When the (100) surface of KNa2P (Pmmn, #59) (14.7 Å film) is calculated with r2SCAN meta-GGA, the surface energy σ is 0.50 J m-2. We ran r2SCAN meta-GGA on Cd2OS (Cm, #8) and found that its theoretical lowest direct bandgap is 0.558 eV. When the (010) surface of InGa3N3As (Cm, #8) (3.5 Å film) is calculated with r2SCAN meta-GGA, the ionization potential (IP) is 5.61 eV. We ran r2SCAN meta-GGA on neutral V_{Hf} in HfRhPdSn (F-43m, #216) (32-atom cell) and found that its average DOS within approximately ±0.4 eV of the Fermi level is 0.572 states/eV per atom.